Calculated properties

We ran r²SCAN on Ti3C2As [P-3m1] and found that its density is 5.47 g/cm³, its energy above competing phases is 50 meV/atom, its cohesive energy is 6.32 eV/atom and its states at Fermi level is 0.47 per eV per atom.

When LaAgSb2 [P4/nmm] is calculated with r²SCAN, the density is 7.56 g/cm³, the energy above competing phases is -60 meV/atom, the cohesive energy is 3.82 eV/atom and the states at Fermi level is 0.17 per eV per atom.

When In7AlS8 [Pm] is calculated with r²SCAN+rVV10, the density is 4.78 g/cm³, the energy above competing phases is 44 meV/atom and the cohesive energy is 3.65 eV/atom.

When K3Sr16Sm5As2S22 [Immm] is calculated with r²SCAN+rVV10, the density is 4.01 g/cm³ and the energy above competing phases is 30 meV/atom.

When In31MoSe40S8 [P1] is calculated with r²SCAN+rVV10, the density is 5.86 g/cm³, the energy above competing phases is 79 meV/atom, the cohesive energy is 3.38 eV/atom and the states at Fermi level is 0.00 per eV per atom.

When MnAlSi [P4/nmm] is calculated with r²SCAN, the density is 4.38 g/cm³, the energy above competing phases is 37 meV/atom, the cohesive energy is 4.11 eV/atom and the states at Fermi level is 0.30 per eV per atom.

When Mg3RhW4O16 [P-1] is calculated with r²SCAN+U, the density is 7.32 g/cm³ and the energy above competing phases is 36 meV/atom.

When Zr6Ge2Si [P-62m] is calculated with r²SCAN, the density is 6.60 g/cm³, the cohesive energy is 5.97 eV/atom and the states at Fermi level is 0.481 per eV per atom.

We ran r²SCAN+rVV10 on Hg7SnP4Br6 [P2_13] and found that its density is 7.17 g/cm³, its energy above competing phases is -33 meV/atom and its cohesive energy is 2.18 eV/atom.

We ran r²SCAN on WReO6 [C2] and found that its density is 5.80 g/cm³, its energy above competing phases is 110 meV/atom and its cohesive energy is 6.00 eV/atom.

We ran r²SCAN+rVV10 on Ba4Ir6O19 [I23] and found that its density is 8.04 g/cm³, its energy above competing phases is 7 meV/atom and its cohesive energy is 5.35 eV/atom.

We ran optB86b-vdW on Cs2LiAlAs2 [P-4m2] and found that its density is 4.47 g/cm³ and its energy above competing phases is 58 meV/atom.

When Lu2ReSi3 [P6_3/mmc] is calculated with r²SCAN, the density is 10.37 g/cm³, the energy above competing phases is 104 meV/atom, the cohesive energy is 5.59 eV/atom and the states at Fermi level is 0.50 per eV per atom.

We ran r²SCAN on Sr3Al2Mo3O6N6 [Ia-3] and found that its density is 4.93 g/cm³, its energy above competing phases is 147 meV/atom and its cohesive energy is 5.58 eV/atom.

When Ba4Sr5Cd3Mo4O24 [P-1] is calculated with r²SCAN, the density is 6.04 g/cm³, the energy above competing phases is 15 meV/atom and the cohesive energy is 5.36 eV/atom.

When Ni2Pt9CuZn3Al [P4/mmm] is calculated with r²SCAN, the density is 15.96 g/cm³, the energy above competing phases is 34 meV/atom, the cohesive energy is 4.97 eV/atom and the states at Fermi level is 0.47 per eV per atom.

When ordered Sr0.5Ca0.5O2 [C2/m] is calculated with r²SCAN, the density is 3.91 g/cm³, the energy above competing phases is 43 meV/atom and the cohesive energy is 4.63 eV/atom.

When YZr36Ni11N12 [Pmm2] is calculated with r²SCAN, the density is 7.07 g/cm³, the energy above competing phases is 42 meV/atom, the cohesive energy is 6.28 eV/atom and the states at Fermi level is 0.53 per eV per atom.

We ran r²SCAN on Mg5Nb4O15 [P1] and found that its density is 4.62 g/cm³, its energy above competing phases is 50 meV/atom and its cohesive energy is 6.15 eV/atom.

We ran r²SCAN+rVV10 on Ta7TeS13 [R3] and found that its density is 7.02 g/cm³, its energy above competing phases is 40 meV/atom, its cohesive energy is 5.95 eV/atom and its states at Fermi level is 0.55 per eV per atom.

We ran r²SCAN on NdNiGe [Pnma] and found that its density is 8.01 g/cm³, its energy above competing phases is 40 meV/atom and its states at Fermi level is 0.84 per eV per atom.

We ran r²SCAN on VMo7PdAu3 [C2/m] and found that its density is 12.42 g/cm³, its energy above competing phases is 59 meV/atom, its cohesive energy is 4.88 eV/atom and its states at Fermi level is 0.51 per eV per atom.

When Cs16Ag7In8BrCl48 [I4/mmm] is calculated with HSEsol, the density is 4.03 g/cm³ and the energy above competing phases is 16 meV/atom.

We ran r²SCANh on Ag23PbZnO4(PO4)7 [P1] and found that its density is 6.55 g/cm³.